First-principles data

| crystal | symmetry | case | theory | remark | isotropic ²⁷Al hyperfine coupling a [MHz] | axial ²⁷Al hyperfine coupling b (A∥ = a + 2b) [MHz] |
|---|---|---|---|---|---|---|
| wurtzite AlN | - | Mg incorporated on the Al sublattice neighboring Zn incorporated on the Al sublattice (Mg_Al–Zn_Al), charge 0, spin 1, about Cs symmetry, nucleus: Al with 4 N at 1.84 to 1.92 Å, 3.84 Å from the atom with the most spin, mean of 2 alike | DD-PBE0 on HSE06 geometries | the isotropic part lacks core polarization | -12.1 | 0.56 |
| α-Al2O3 | R-3c | Si on Al's site next to Si on Al's site, charge -1, spin 1/2, about C3 symmetry, nucleus: Al with 6 O at 1.84 to 2.01 Å, 4.37 Å from the atom with the most spin, mean of 3 alike | DD-PBE0 on HSE06 geometries | this charge is never the stable one; the isotropic part lacks core polarization | 7.30 | 0.65 |